DFT results

With r2SCAN, we obtain for TiTaAlC (P63mc) a B_0 of 178 GPa.
With r2SCAN, we obtain for CaZr2TeO8 (Cmmm) a B_0 of 182 GPa.
Calculations on Na2BaU2O7 (I4/mmm) with r2SCAN+U yield a B_0 of 92 GPa.
With r2SCAN, we obtain for ZnTa₂N₄ (#227) a B_0 of 223 GPa.
With r2SCAN, we obtain for BaSrF4 (P4/mmm) a B_0 of 67 GPa.
With r2SCAN+rVV10, we obtain for Bi₃Te₂Se₂ (#12) a B_0 of 34 GPa.
Calculations on CaZn₃In (#67) with r2SCAN yield a B_0 of 59 GPa.
With r2SCAN+rVV10, we obtain for Sr₂CoIr (#160) a B_0 of 36 GPa.
With r2SCAN, we obtain for La₃AgZn (#63) a B_0 of 37 GPa.
Calculations on ordered Mg₀.₅Zn₁.₅RhSi (#156) with r2SCAN yield a B_0 of 135 GPa.
With r2SCAN, we obtain for corundum-type Tm₂S₃ a B_0 of 82 GPa.
With r2SCAN+rVV10, we obtain for Ba₆Sb₂AsN (#14) a B_0 of 33 GPa.